Within PET-MAD-S 1.6 (machine-learned potential), TaW4MoN6 (P-6m2) (+1.5% biaxial strain in the (11-20) plane) is found to have a strain energy of 8.166 meV atom⁻¹ and an avg. in-plane stress (+ = tension) of 8.470 GPa.
Within DFT-LDA, CrGeO₃ (Pmma) (nonmagnetic calculation) is found to have a density of states within about 0.2 eV of the Fermi energy of 0.435 states/eV per atom and an E − E(FM start) of -510.6 meV per Cr atom.
In4Pd6SnPb (C2/m) (+1% biaxial strain in the (100) plane) was studied in GAM, where its density of states within about 0.4 eV of the Fermi energy equals 0.312 states/eV per atom.
Within DFT-LDA, MgCu₅S₅Se (P3m1) is found to have an E_f of -0.37 eV per atom.
Within vdW-DF-cx, Mg₆Pd₂AlGa (Pmm2) (ε = +1% along [010], all other strain components zero) is found to have a density of states within about 0.2 eV of the Fermi energy of 0.368 states/eV per atom.
Within PET-OMat-S (machine-learned potential), Co₃AgPt₂Sb₆ (R-3) is found to have a stiffness matrix element C44 of 48.04 GPa, a ν (Hill average) of 0.322, a longitudinal sound speed in the polycrystalline material of 4.117 km s⁻¹, a transverse acoustic velocity v_T in polycrystalline form of 2.110 km s⁻¹ and a Debye temperature derived from elastic moduli of 262.4 K.
Within DFT (PBEsol), SnIn₂GeP₄ (Fmm2) is found to have a calculated E_gap of 0.00 eV.
Within r2SCAN+rVV10, HfTi2Se6 (C2/m) is found to have an E_f of -1.38 eV per atom.
V₄WIr₅ (P4/mmm) was studied in r2SCAN meta-GGA, where its E_f equals -0.51 eV per atom.
Within DFT (PBEsol), Cs2KVBr6 (Fm-3m) is found to have an E_f of -1.56 eV per atom.
Within r2SCAN+SOC, Cu2SiTe3 (Imm2) is found to have a density of states within about 0.2 eV of the Fermi energy of 0.117 states/eV per atom.
Within HISS, FePt₂Ni (P4/mmm) (+1.5% biaxial strain in (001), no Poisson relaxation) is found to have a calculated E_gap of 0.00 eV.